Computed values

| Crystal | Case | Theory | Remark | Result |
|---|---|---|---|---|
| thermal ALD of RhAl on Al/Rh-terminated RhAl(110) from Rh(CH2CHCH2)(CO)2, then Al(N(CH3)2)3, then H2 | doses: 10 Pa for 2 s then 100 Pa for 10 s then 100 Pa for 10 s, with 5 s purges | a mean-field microkinetic model on r2SCAN+rVV10//rev-vdW-DF2 (worse than guessing on published processes) | this model missed its lab check; the model has no sink for the precursor's carbon, so any that stays limits growth; no sign that the precursor is stable | highest temperature of the ALD window (scanned from 50 to 400 °C) 400 °C |
| CHCCHCC adsorbed on the Ru (0001) facet | - | optB88-vdW//rev-vdW-DF2 | the same calculation in rev-vdW-DF2 missed its lab check | formation energy (against CH4(g) and H2(g)) 5.38 eV |
| V_O + H near the interface of a-HfO2 on a-In2O3 | 6.5 Å into the amorphous In2O3 from interface 1 | r²SCAN | one site in one model; a lower structure may be missing; the passivant doesn't stay bonded at the defect; a nearby site is lower; a lower state of another sort isn't counted; its depth differs with its charge; not checked against measurements | binding energy (positive if bound) relative to a free H atom (Fermi level at the VBM of amorphous In2O3) 5.00 eV; binding energy (positive if bound) relative to a free H atom (Fermi level at mid-gap of amorphous In2O3) 4.43 eV; binding energy (positive if bound) relative to a free H atom (Fermi level at the CBM of amorphous In2O3) 3.87 eV |
| F-43m SiGe containing 2.2×10²⁰ cm⁻³ of B_Ge defects (0.926% of Ge sites) | ordered alloy, periodic array of neutral dopants, at the undoped r2SCAN lattice, no spin-orbit coupling | TASK on r2SCAN geometries | the same calculation in HSE06 missed its lab check | calculated change in the band gap on doping (between the host-like band edges) -0.010 eV |
| gas-phase reaction CH3CH2C(O)CHCHCCH → CH2C(O)CHCHCCH + CH3 | - | ωB97M-V//PBE0-D3(BJ) | not checked against measurements | reaction enthalpy at 298 K 352.5 kJ/mol |
| clean copper (111) surface | reaction HfCpCl3 → Hf(C5H5)Cl2* + Cl* (HfCpCl3 = trichloro(cyclopentadienyl)hafnium) at a full inhibitor layer of acetylacetone (enol) (bound by Hacac → C5H7O2* + ½ H2; 2.7 per nm²), 1.48 nm² cell | optB88-vdW//r2SCAN+rVV10 | not checked against measurements; a higher saddle may lie on the way; the inhibitors move aside, over an unknown barrier | transition-state energy (relative to the separated reactants) 0.39 eV; activation barrier (from the adsorbed state) 1.19 eV; shift of the transition-state energy by the inhibitor (inhibited less uninhibited surface, each at its best site) 1.02 eV |
| amorphous In-Ga oxide (In:Ga = 2:1) | In atom (neighbours O at 2.05, 2.17, 2.19, 2.21 and 2.37 Å; H at 1.89 Å; nearest metal Ga at 3.11 Å; 1.89 Å from the defect) at an O vacancy holding two H (charge +2; as one H on metal and a hydroxyl; the missing O was bonded to 3 In and 1 Ga; nearest metals In at 2.1 Å, Ga at 2.1 Å, In at 2.4 Å, In at 2.6 Å and In at 3.3 Å) | r²SCAN | such values missed their lab check, which had only other elements; a learned potential made the glass | quadrupole coupling C_Q of ¹¹⁵In -243 MHz; field-gradient asymmetry η 0.60 |
| P_Mo at the (112)[1-10] STGB in C11b MoSi2 | 1.22 solute atoms per nm² | r²SCAN | not checked against measurements | segregation energy from the same sort of site in bulk MoSi2 (negative if bound) (most stable site) -2.63 eV |